DFT results

| Crystal | Space group | Case | Method | E$_{surf}$ [J/m²] |
|---|---|---|---|---|
| intermetallic TaVMn$_{2}$ (1 1 0) | #225 | without spin polarization | DFT (r2SCAN) | 3.3 |
| Sr$_{2}$Bi$_{2}$ZnTi$_{3}$O$_{12}$ (1 0 0) | #8 | - | DFT (r2SCAN) | 1.1 |
| intermetallic VWMo (11-21) | #156 | - | DFT (r2SCAN) | 3.6 |
| Mg$_{3}$GeN (2 1 0) | #221 | - | DFT (r2SCAN) | 1.0 |